Simulation summary

compound & space group & system & functional & remark & result \\
\hline
Ho$_{3}$ScN$_{4}$ & Pm$\bar{3}$m & - & HSEsol & not the ground state & computed energy of the lowest unoccupied state relative to the highest occupied state 0.102 eV; maximum atom-resolved spin moment 3.966 Bohr magnetons \\
HfZrSnSe$_{6}$ & P3m1 & Bi atom occupying a Se lattice site (Bi$_\text{Se}$) (site 6 of 6), 1 in 24 & vdW-DF-cx & doubtful: the moment doesn't fit the electron count, so bands are partly filled on this k-mesh & computed energy of the lowest unoccupied state relative to the highest occupied state 0.000 eV \\
IGZO & R3m & neutral O vacancy defect (Vac$_\text{O}$) (next to 1 Ga and 3 In), 28-atom cell & HSE06@PBE & - & computed energy of the lowest unoccupied state relative to the highest occupied state 1.173 eV \\
TiPtSi & Pnma & neutral Si-on-Ti antisite, 24-atom cell & r2SCAN+rVV10 & - & computed energy of the lowest unoccupied state relative to the highest occupied state 0.000 eV \\